Simulation summary

With BEEF-vdW, we obtain for a neutral lutetium antisite on the scandium site in a sheet of ScLuS2Br2 (36-site supercell) (remark: doubtful) an IP of 7.05 eV. Calculations on Pb2MgSSe2(010) surface (Imm2, no. 44) (5.9 Å thin film) with DFT-r2SCAN yield an IP of 4.52 eV. With optB88-vdW, we obtain for SnCdTlKTe4(010) surface (I222, no. 23) (12.6 Å thin film) an IP of 5.57 eV. With DFT-r2SCAN, we obtain for the (11-20) surface of BaCu2Se2 (P-3m1) (4.2 Å film) an IP of 3.35 eV. Calculations on NbVO4(001) surface (I4_1/a, no. 88) (7.6 Å thin film) with r2SCAN+D3(BJ)-ATM yield an IP of 5.07 eV. With DFT-r2SCAN, we obtain for a (10-10) film of MgSc2SnO6 (about 9 Å thick (on the ordered crystal's own axes)) an IP of 5.53 eV. With rev-vdW-DF2, we obtain for HgCd2Te3(110) surface (Cmc2_1, no. 36) (13.8 Å thin film) an IP of 5.23 eV. With DFT-r2SCAN, we obtain for the (110) surface of Pb4SnS5 (I4/m) (6.6 Å film) an IP of 4.22 eV. Calculations on a sheet of ScSbSe3 (P21/m) (1 layer) with HISS yield an IP of 5.86 eV. Calculations on AuAgCs2Te2(11-20) surface (P-6m2, no. 187) (9.5 Å thin film) with TASK yield an IP of 3.96 eV. With PBEsol+D3(BJ), we obtain for ZnCaP(001) surface (C2/m, no. 12) (18.8 Å thin film) an IP of 3.02 eV. With DFT-HSE06, we obtain for the (010) surface of MgAgInSe3 (Cm) (4.2 Å film) an IP of 6.31 eV.